DFT results

## bare HfN(100) following fluorine adsorption, 7.4 × 10¹⁴ cm⁻² F added, reaction HF(g) → F(surface) + 1/2 H2(g), 0.81 nm² surface cell
r2SCAN+rVV10 results
remark: not checked against measurements; r2SCAN+rVV10's magnetism here may be an artefact
mean ΔE_rxn from zero up to this coverage: -2.53 eV

## clean Au(111) single-crystal surface, ordered monolayer of the alcohol C8H18O (R-OH → RO* + ½ H2, R = octyl)
BEEF-vdW on rev-vdW-DF2 geometries results
remark: not checked against measurements; without the herringbone reconstruction; a small difference, which magnifies errors
differential reaction energy per molecule from 3.92 to 4.58 molecules/nm² (negative = favorable): -0.1 eV
differential reaction energy per molecule from 4.58 to 5.49 molecules/nm² (negative = favorable): 1.5 eV

## non-crystalline In-Ga oxide of metal composition In:Ga = 1:1, Ga atom (neighbours O at 1.84, 1.85 and 1.87 Å; H at 1.65 Å; nearest metal Ga at 2.98 Å; 1.65 Å from the defect) at an O vacancy holding two H (charge 0; as two H on metals; the missing O was bonded to 3 Ga; nearest metals Ga at 1.6 Å, Ga at 2.1 Å, Ga at 2.4 Å, In at 3.3 Å and Ga at 3.4 Å)
r2SCAN results
remark: not checked against measurements; a learned potential made the glass; includes a lasting rearrangement of the glass; with the core hole its sign may differ
Ga 1s binding energy shift without final-state effects, relative to the Ga average in the defect-free film: 0.42 eV
Ga 1s binding energy shift without final-state effects, relative to the same atom in the absence of the defect: 0.34 eV

## isolated Sb adatom at the B-type step (triangular microfacet) on Hf(0001)
transition-state theory on RPBE with PBEsol's prefactor results
remark: the same calculation in r2SCAN+rVV10 missed its lab check on barriers; the program warned about an electronic state
downhill hop rate across the step edge, per path, 25 °C: 86 s⁻¹
downhill hop rate across the step edge, per path, 100 °C: 9200 s⁻¹
downhill hop rate across the step edge, per path, 250 °C: 1.9e+06 s⁻¹
downhill hop rate across the step edge, per path, 400 °C: 3.7e+07 s⁻¹

## In-Ga-Zn oxide (amorphous, 10:1:1 metal atomic ratio), Ga atom (bonded to 4 O; to 5 O without the defect; 3.19 Å from the defect) at interstitial H (charge -1; as a hydroxyl; nearest metals In at 2.4 Å, In at 2.5 Å, In at 2.7 Å, In at 2.9 Å and Ga at 3.2 Å)
r2SCAN results
remark: such values missed their lab check; a learned potential made the glass; it may ionize in a larger cell; metals trap two of the electrons, and in HSE06 such forms are almost never as stable as charge +1; includes a lasting rearrangement of the glass
C_Q(⁷¹Ga): 29.2 MHz
electric-field-gradient (EFG) asymmetry η: 0.62

## Br-for-NH2 exchanged GaN(10-10) at 4.1 per nm², with one NH2 on each top Ga and one H on each top N before the exchange, 0.99 nm² surface cell
HSE06//r2SCAN+rVV10 results
vacuum level offset between the modified and unmodified surfaces (modified minus unmodified), referenced to the bulk-like region of the slab: 0.83 eV

## B-tantalum pentoxide, palladium substituting for tantalum, chemical potentials referenced to the elemental phases
HSE06 results
remark: a hybrid suits this metal reservoir poorly; not checked against measurements
charge-state -4 formation energy (EF at the VB maximum): 22.41 eV

## amorphous SrTiO3 network, reaction Sr-O + NH3 → Sr-NH2 + H-O of one molecule with one Sr-O bond, single 2.41 Å bond chosen for low ETS, 7 O around the attacked Sr, 2 Ti and 1 Sr around the leaving O, whose other bonds make 106° and 159° with this one
PBE0-D3(BJ) on r2SCAN+rVV10 geometries results
remark: barely checked against measurements; a learned potential made the glass; other bonds change too; probably about 0.2 eV too low, to judge by coupled cluster on molecules; the search is unsure in glasses with a metal; the attacked bond doesn't fully break
transition-state energy relative to the gas-phase molecule and pristine glass: 0.37 eV

## shorted MIM capacitor with a wurtzite Al0.67Sc0.33N(0001) dielectric and W(110) electrodes, 8 cation planes thick, ordered alloy with zigzag chains of the rarer cation, bcc W strained to fit the film, abrupt single-domain model, with 2/3 N added for each outermost cation at its top interface, polarized away from the top interface
r2SCAN+rVV10 results
remark: not checked against measurements; an electrode reconstructed
zero-field OOP polarization of the mid-film geometry (layered-hexagonal ref.): 104.2 μC cm⁻²
D (mid-film): 102.9 μC cm⁻²
through-thickness strain in the middle of the film relative to bulk strained to the same in-plane lattice: -0.3 %

## rutile germanium dioxide (P42/mnm, tetragonal), sulfur at an interstitial site, at the global minimum of its migration energy profile
r2SCAN results
remark: a rival form or path lies close; not checked against measurements
relaxation volume of the defect with charge 0: 23.1 Å³

## uncharged aqueous species [Ba(C2O4)(H2O)8], tricapped trigonal prismatic, singlet, ligand bound by 1 carboxyl O; ligand, in any protonation state: oxalate
B3LYP-D4/C-PCM with no outer waters results
r(Ba–O_carboxyl): 2.793 angstrom
shortest barium–water bond length: 2.809 angstrom
longest Ba–O(H2O) bond: 3.009 angstrom

## wurtzite AlN (P63mc), Sr on Al's site, charge +2, spin 3/2, about Cs symmetry, nucleus: Al with 4 N at 1.84 to 1.91 Å, 1.91 Å from the atom with the most spin, mean of 4 alike
r2SCAN on HSE06 geometries results
remark: the ground state is unsure; the isotropic part lacks core polarization
²⁷Al Fermi contact coupling A_iso: -8.49 MHz
axial part b of the aluminum-27 hyperfine interaction (A∥ = A_iso + 2b): 0.19 MHz

## zincblende gallium phosphide, magnesium substituting for gallium paired with oxygen substituting for phosphorus, charge -1, spin 1/2, about Cs symmetry, nucleus: P with 4 Ga at 2.36 to 2.38 Å, 2.38 Å from the atom with the most spin
DD-PBE0 on HSE06 geometries results
remark: the isotropic part lacks core polarization
isotropic hfcc a(³¹P): 52.3 MHz
b(³¹P) (A∥ = a + 2b): 11.4 MHz

## F-terminated amorphous HfO2 (6.7 F nm⁻²), surface Hf atom (bonded to 4 O and 2 F, and to O of the adsorbate; 3.3 Å below the adsorbate-free surface's top heavy atom) beside intact adsorbed H2O2, surface coverage 0.84 nm⁻²
r2SCAN+rVV10 results
remark: one small patch, and a learned potential made the glass; the surface is metastable, as it has a lower form; a bond of the surface opens
minimum bond distance r_min(Hf–O): 1.99 angstrom
longest Hf–O bond: 2.16 angstrom
minimum bond distance r_min(Hf–F): 2.09 angstrom
longest Hf–F bond: 2.13 angstrom
surface–adsorbate Hf–O bond length: 2.45 angstrom

## monoclinic zirconia, carbon at an interstitial site, spin magnetic moments of 1 and 0 μB in charge states +1 and 0, respectively
HISS results
remark: one charge is never the lowest (negative U); the host also self-traps holes; such values missed their lab check
vertical transition energy for radiative hole capture, initial charge state 0: 2.81 eV
vertical photoionisation energy for hole release from charge state +1: 5.81 eV

## clean Al(111) single-crystal surface, ordered monolayer of the phosphonic acid C8H19O3P (R-PO(OH)2 → RPO3H* + ½ H2, R = octyl), packing density 4.84 molecules/nm², 1 per supercell
r2SCAN+rVV10 on rev-vdW-DF2 geometries results
remark: this kind of calculation missed its lab check; such changes were mostly too negative; a thicker slab binds a little more weakly
ΔΦ: -2.22 eV

## a 4-atom Mg cluster on Co(0001), unreacted with the surface
r2SCAN+rVV10 results
remark: this method missed its lab check; a larger cell may hold a lower, longer shape
energy of the heaped or upright form relative to the flat-lying form: 1.22 eV

## bare (100)-oriented MgO surface, one impact of a neutral 50 eV Ar atom, incident along the normal, aimed at a point 0.1 Å from the middle of the widest gap between the top atoms, on a line that passes 1.40 Å from O at the top and 1.45 Å from Mg at the top, slab at 0 K
RPBE molecular dynamics results
remark: not checked against measurements; one trajectory, not a mean
kinetic energy of the reflected argon atom: 0.14 eV
final-to-initial energy ratio of scattered Ar: 0.3 %

## (0001)-oriented 4H-SiC in which every outermost silicon atom carries one hydrogen atom, etch step (*C)3Si• + COF2(g) → (*C)3SiF + COF(g) (the dangling bond taking F from COF2), 0.98 nm² surface cell
HSE06-D3(BJ)//r2SCAN+rVV10 results
remark: on the hexagonally stacked one of this polytype's two terraces
theoretical energy gap Eg of the thin slab with its surface states prior to the reaction: 2.21 eV
highest occupied level of the slab relative to the vacuum level before reaction: -5.63 eV
pre-reaction lowest unoccupied energy level of the slab with respect to vacuum: -3.42 eV
theoretical gap between the highest occupied and lowest unoccupied levels of the thin slab at the TS, including surface states: 1.11 eV
theoretical thin-slab band gap including surface states after the reaction step and removal of any gaseous product: 3.42 eV
top of the slab's occupied states relative to vacuum at the end of the step, with any evolved gas removed: -6.71 eV

## sphalerite-type ZnS(110) with a 2:1 mix of molecular and dissociated (SH + H) H2S, totaling one molecule per surface Zn, band of the Mo-O stretch of O bonded to Mo (the lower in wavenumber of 2 such; one mode per cell) at the reacting site after the step S-H* + MoO2Cl2 → S-MoO2Cl* + HCl, cell area 1.2 nm²
PBEsol results
remark: not checked against measurements; the product may have lower forms
out-of-plane IR intensity per cell: 6.4 km/mol

## outward N diffusion at Mo(100), N areal density 1.3 nm⁻², from the energetically preferred site 2.15–4.3 Å below the surface to that in the top 2.15 Å
RPBE + harmonic transition-state theory on rescaled rev-vdW-DF2 geometries and vibrations results
remark: the same calculation in rev-vdW-DF2 missed its lab check
log₁₀[k(200 °C)/s⁻¹]: 3.5
log₁₀[k(300 °C)/s⁻¹]: 5.1
log₁₀[k(400 °C)/s⁻¹]: 6.3

## pristine (001) facet of monoclinic-phase WO3, ordered monolayer of the carboxylic acid C12H25NO2 (R-COOH → RCOO* + H*, R = 11-aminoundecyl, H* on a surface anion), packing density 3.69 molecules/nm², 2 per supercell
r2SCAN+rVV10 on rev-vdW-DF2 geometries results
remark: this kind of calculation missed its lab check; such changes were mostly too negative; protons moved, so the layer isn't quite the equation's product
coating-induced work function change Δφ from the vacuum level shift under flat-band conditions: -1.88 eV

## atomic N adsorbed on Ru(0001) precovered with 0.6 cymene per nm², 1.59 nm² cell, cymene: p-cymene
rev-vdW-DF2 results
remark: this method missed its lab check on clean surfaces
ΔEf [NH3(g)/H2(g) reference]: -0.42 eV

## gas-phase protolysis V(N(CH3)2)4 + HCOOH → V(N(CH3)2)3(HCOO) + HN(CH3)2
ωB97X-D3(BJ) results
ΔSr(T = 298 K, P = 1 bar): 3.7 J/(mol K)
change in zero-point energy on reaction: 5.6 kJ mol⁻¹

## otherwise Cl-terminated Ge(001)-(2×1), reaction SnCl2(g) → SnCl2* (addition to dangling bonds; the Sn atom bridges the two sites) at the two atoms of one dimer (bare Ge and bare Ge), 2.56 nm² surface cell
r2SCAN+rVV10 results
remark: not checked against measurements
overall reaction energy, from the separated reactants to the product: -1.01 eV

## (0001)-oriented β-Si3N4 with 6.0 NH2 and 6.0 NH surface species per nm², band of the Si-N stretch of NH2 bonded to Ru and Si (one mode per cell) at the reacting site after the step Ru(chd)(CO)3 → Ru(chd)(CO)2* + CO (chd = 1,3-cyclohexadiene), cell area 1.5 nm²
r2SCAN+rVV10 results
remark: such values missed their lab check in r2SCAN+rVV10; the product may have lower forms
harmonic frequency: 775 cm-1

## wurtzite GaN alloyed with In at 8.33% of the cation sites, (0001) layer under equibiaxial strain of +1%, one Ga44In4N48 special quasi-random cell, domain-wall-free polarity inversion through the h-BN-like layered structure
LDA results
remark: the same calculation in r2SCAN+rVV10 missed its lab check; real films switch at far lower fields
intrinsic coercive field from the maximum slope of the switching path, forward: 42.0 MV/cm
intrinsic coercive field from the maximum slope of the switching path, backward: 42.1 MV/cm

## HfO2/SiO2 on Si(110), Hf atom (bonded to 6 O at 1.94 to 2.44 Å; 2.0 Å from the defect's centre; 3.4 Å into the amorphous HfO2 from the SiO2/HfO2 interface nearest the channel's upper face) at an O vacancy (charge +2; 3.5 Å into the amorphous HfO2 from the SiO2/HfO2 interface nearest the channel's upper face) in a stack
r2SCAN ΔSCF on HSE06 geometries results
remark: atoms' shifts narrowly missed their lab check; one small model of the interface; includes a wider rearrangement of the stack; atoms move off their sites; the defect has rebonded away from its first site; a final state kept from drawing electrons into an empty level; the frozen core made Hf's shifts 21% too large in test molecules
ΔEB(Hf 4f) referenced to the average line position inside the a-HfO2 layer without the defect: 0.45 eV

## non-crystalline In-Ga oxide of metal composition In:Ga = 1:2, Ga atom (bonded to 5 O; 2.70 Å from the defect) at interstitial H (charge -1; as a hydroxyl; nearest metals Ga at 2.4 Å, Ga at 2.4 Å, Ga at 2.5 Å, Ga at 2.7 Å and In at 2.9 Å)
r2SCAN results
remark: not checked against measurements; a learned potential made the glass; metals trap two of the electrons, and in HSE06 such forms are almost never as stable as charge +1; includes a lasting rearrangement of the glass; without the cell's charged background, about 0.2 eV higher per unit of positive charge; with the core hole its sign may differ
Ga 1s binding energy shift without final-state effects, relative to the Ga average in the defect-free film: 0.28 eV
Ga 1s binding energy shift without final-state effects, relative to the same atom in the absence of the defect: 0.40 eV

## outward diffusion of N at the Al/Ir-terminated IrAl(110) surface, the most weakly bound atom of an adsorbed layer of 5.9 N atoms/nm² (3 per cell), with the others left on the surface, from its most stable site up to 2.15 Å deep to that on the surface
r2SCAN+rVV10 + harmonic transition-state theory on rescaled rev-vdW-DF2 geometries and vibrations results
remark: not checked against measurements; the layer reconstructs the surface, and other reconstructions may be lower; a lower route may have been missed; the saddle leads to a state with another adatom moved
log₁₀[k(200 °C)/s⁻¹]: 3.4
log₁₀[k(300 °C)/s⁻¹]: 5.1
log₁₀[k(400 °C)/s⁻¹]: 6.3

## Ge dangling bond (backed by two Si and one Ge) with added OH near the interface of SiO2 on relaxed Si0.25Ge0.75(001), at a depth of 0.9 Å in the Si0.25Ge0.75 from interface 1
HISS results
remark: one site in one model; the site was built around H, so may be tight; a lower structure may be missing; the passivant also bonds to other atoms; its rebonding leaves an atom further out short of a bond; not checked against measurements
binding energy of OH at the defect relative to a free OH radical (positive if bound), same charge +1 before and after: 3.77 eV

## dissociation of adsorbed HCHO into adsorbed HCO and H on CH2CHCH2-precovered Rh(111) (3.0 CH2CHCH2 per nm²), surface cell area 1.01 nm²
harmonic transition-state theory on optB88-vdW//rev-vdW-DF2 results
remark: the same calculation in rev-vdW-DF2 missed its lab check on clean surfaces' barriers; any barrier to entering the layer is left out
common logarithm of the reaction probability per surface collision from the gas phase at 300 °C, layer blocking not included: 0.0